First-principles data

Crystal, Space group, Functional, V/N [Å³ per atom]
YScAsTe, "R3m, no. 160", LAK, 25.9